Computed values

Ba3PtV4P8O32 [P1] was studied in r2SCAN+U, where its E_hull (compound itself excluded from the hull) equals 32 meV/atom.

Within r²SCAN, Ga8Hg14CuAg8GdS32 [P1] is found to have an E_hull (compound itself excluded from the hull) of 37 meV/atom.

WV12Ta6TiS38 [P3] was studied in r²SCAN, where its E_hull (compound itself excluded from the hull) equals 35 meV/atom and its total density of states (TDOS) at E_F equals 0.00 per eV per atom.

Within r2SCAN+rVV10, Cs7AsTe2 [P2/m] is found to have an E_hull (compound itself excluded from the hull) of 22 meV/atom.

Within r²SCAN, Bi7InPd4 [P-43m] (remark: with spin-orbit coupling) is found to have an E_hull (compound itself excluded from the hull) of 58 meV/atom.

Within r²SCAN, Ag15HgMoO16AsS2Te4 [P1] is found to have an E_hull (compound itself excluded from the hull) of 38 meV/atom.

TiGeO4 [Pmn21] was studied in r²SCAN, where its E_hull (compound itself excluded from the hull) equals 11 meV/atom.

Within r2SCAN+rVV10, LaNaTe2 [R-3m] is found to have an E_hull (compound itself excluded from the hull) of -37 meV/atom.